Crystal & Space group & System & Theory & Remark & Result \\
\hline
gaseous carbonyl fluoride (COF2) & - & C atom (bonded to O and 2 F), isolated gas-phase molecule & CCSD(T) with a fixed core hole on r²SCAN+rVV10 geometries & - & shift in C 1s core ionisation energy relative to carbon attached to 4 H in CH4 gas 8.85 eV \\
solid C8H24B2N2 (SMILES CC(C)(C)[NH+]1[BH2-][NH+](C(C)(C)C)[BH2-]1) & - & orthorhombic molecular crystal in Pbca with 4 formula units in the unit cell & r²SCAN-D4//rev-vdW-DF2 & the same calculation in rev-vdW-DF2 missed its lab check on differences between like compounds; melting and decomposition are ignored & log10(p_vap/Pa) at 25 °C 1.3; log10(p_vap/Pa) at 50 °C 2.4; log10(p_vap/Pa) at 100 °C 4.1; log10(p_vap/Pa) at 150 °C 5.5; temperature giving 1 Torr saturation vapor pressure over the solid 316 K \\
Cu2O & Pn-3m & Cl on O's site next to Zn on Cu's site, charge 0, atom: Zn with 1 O at 1.92 Å and 2 Cu at 2.36 to 2.37 Å, part of the defect & HSE06 ΔSCF on r²SCAN geometries & such values missed their lab check, which had only other elements & Zn 2p core-level binding energy shift relative to substitutional Zn on the Cu site in charge state +1 -1.49 eV \\
IrSi & Pnma, no. 62 & He bound to the Ir vacancy, He with 6 Si and 4 Ir neighbors & DFT-r2SCAN & rough, from a coarse k-mesh & Ω_rel -0.5 Å3 \\
clean Pd(111) & - & O atom (in C5MoO5; bonded to C and Mo) of reacted Mo(CO)6 (split into C5MoO5 (on Pd) and CO (on Pd)), at a coverage of 0.95/nm² & r²SCAN on r²SCAN+rVV10 geometries & other products may be lower & ground-state partial charge on O from Bader analysis -1.16 e; Bader charge on O in the core-hole state, including the charge of the hole -0.75 e; gain in QTAIM electron population of the adsorbate due to the core hole (exaggerates the charge transfer) 0.95 \\
rutile TiO2 & P42/mnm & Au on Ti's site, net spin 0 μB at charge +1 and 1 μB at charge 0 & DD-r²SCAN & one charge is never the lowest (negative U); depends on the cell's size; a lower state was found; such values missed their lab check & classical (Franck-Condon) emission energy for radiative electron capture at charge +1 0.68 eV; Franck-Condon photoionization energy for electron release from charge 0 2.73 eV \\
layered hexagonal (held flat) Al0.67Sc0.33N with Ca on 8.33% of the cation sites and Hf on 8.33% of the cation sites & - & stress-free, one quasi-random Al24Sc16Hf4Ca4N48 cell & HSE06 on r²SCAN+rVV10 geometries & not checked against measurements & valence band edge relative to the wurtzite VBM, with levels aligned at the anions 0.56 eV; conduction band minimum relative to that of the wurtzite phase, anion-aligned -0.49 eV \\
CMo & P-6m2, no. 187 & tantalum diffusion by exchange with a vacancy, at a Mo lattice site with a paired Mo vacancy, rich limits bounded by the pure elements or by spontaneously forming vacancies, no competing compounds included & DFT-r2SCAN & this method missed its lab check; diffusion in real samples may be far faster & diffusion activation energy at the equilibrium vacancy concentration under Mo-rich conditions 8.81 eV; diffusion activation energy at the equilibrium vacancy concentration under C-rich conditions 8.38 eV \\
Si dangling bond (backed by three C) with P in place of the Si near the interface of nitrided SiO2 on the polar faces of 4H-SiC & - & interface 1 of nitrided SiO2 on Si-face 4H-SiC (0001), 0.7 Å into the 4H-SiC & TASK & one site in one model; shallow levels aren't counted & q(E_F = E_VBM), 4H-SiC 1 e; defect charge state with the Fermi level at the conduction band edge of 4H-SiC 0.00 e \\
amorphous Ga-Zn oxide (Ga:Zn = 2:1) & - & H atom (neighbours Ga at 1.55 Å (which has 4 O); nearest O at 2.77 and 2.79 Å) at an O vacancy holding one H (charge +1; as H on metal; the missing O was bonded to 2 Ga and 1 Zn; nearest metals Ga at 1.7 Å, Zn at 3.0 Å, Ga at 3.0 Å, Ga at 3.2 Å and Ga at 3.5 Å) & DFT-r2SCAN & such values missed their lab check, which had only other elements; a learned potential made the glass; includes a lasting rearrangement of the glass & ²H quadrupole coupling constant C_Q 0.077 MHz; quadrupolar asymmetry parameter η_Q 0.01 \\
intermediate of the gas-phase ligand exchange Ni(EtCp)2 + Al(CH3)3 → Ni(EtCp)(CH3) + Al(EtCp)(CH3)2 & - & triplet electronic state, with both the bonds the reaction breaks and those it forms & ωB97X-D3(BJ) & - & Ni–C distance (bond broken in the reaction) 2.23 Å; nickel-carbon bond order from Mayer analysis for the bond that the reaction breaks 0.86; Al–C distance (bond broken in the reaction) 2.07 Å; aluminum-carbon bond order from Mayer analysis for the bond that the reaction breaks 0.64; Ni–C distance (bond formed in the reaction) 2.19 Å; Mayer bond order (MBO) of the Ni–C bond created during the reaction 0.53 \\
pristine m-WO3(001) & - & ordered monolayer of the phosphonic acid C7H9O3P (R-PO(OH)2 → RPO3H* + H*, R = benzyl, H* on a surface anion), 3.69 molecules/nm², 2 per cell & optB88-vdW on rev-vdW-DF2 geometries & not checked against measurements; protons moved, so the layer isn't quite the equation's product & ΔE_rxn per molecule (vs uncoated surface + gas, negative if favourable) -2.64 eV \\
the aqueous cleavage of the Si-Si bond of SiF3-SiH2SiH3 (a cluster model of silicon) by OH⁻ & - & 3 further explicit waters, etchant at 1 mol/L, associative path & ωB97M-V/SMD//B3LYP-D4 & this method missed its lab check & G_rel of the product complex (25 °C, reference: infinitely separated reactants) -177.4 kJ mol⁻¹ \\
In2O3 (cubic, Ia-3) with a substitutional Mn content of 9.5×10²⁰/cm³ (3.12% of In lattice sites) & - & neutral dopant in a periodic supercell, site coordinated by 6 O, undoped r2SCAN lattice parameters, site symmetry 2, without SOC & DFT-r2SCAN & not checked against measurements; another form is close in energy, and other methods may prefer it & ΔE_V on doping (host-core aligned) 0.013 eV; valence-band-edge spectral weight after doping 85 %; VBM weight on Mn 1.6 %; valence band edge spin splitting (minority minus majority) 0.027 eV; conduction-band shift ΔE_c relative to the undoped crystal, aligned at the host cores 0.077 eV; spectral weight retained by the conduction band edge 98 % \\
GaSb-I & - & hydrogen in an interstitial position adjacent to silicon replacing antimony (H(i)–Si(Sb)), charge 0, C3v symmetry, atom: the defect's Si, with 1 H and 3 Ga as neighbours & DFT-r2SCAN & - & highest local vibrational mode (LVM) frequency with only this atom allowed to move 366 cm⁻¹; single-atom vibrational frequency along the axis of intermediate stiffness with all other atoms frozen 335 cm⁻¹; lowest vibrational wavenumber from the single-atom partial Hessian (all other atoms frozen) 335 cm⁻¹ \\
N diffusion along the coincidence interface of Ir(111) with two sheets of graphene & - & matched at 13:16 surface cells, rotated by 13.9°, graphene strained by -0.5% and -0.5% & rev-vdW-DF2 & the same calculation in r2SCAN missed its lab check; an idealized interface & interstitial N migration energy along [-101] 0.90 eV; interstitial N migration energy along [1-21] 0.90 eV \\